First-principles data

MgW₄AlC₂ in P6̄m2
functional: MACE-MPA-0 (machine-learned potential)
incompressibility: 149 GPa

K₂MgSiS₄ in I4̄2m
functional: GGA-PBEsol
elastic tensor component C13: 10.54 GPa
elastic tensor component C33: 96.83 GPa
elastic tensor component C44: 11.45 GPa
Poisson's ratio ν_H in the Hill approximation: 0.270
longitudinal acoustic velocity (polycrystalline average): 4.599 km s⁻¹
shear sound speed (polycrystalline): 2.581 km s⁻¹

WAlS₄ in C2/m
functional: SevenNet-0 (machine-learned potential)
V/N: 19.9 Å³/atom

Ba₂InRh₃O₈ in R3m
functional: HSE06 hybrid DFT
V/N: 15.0 Å³/atom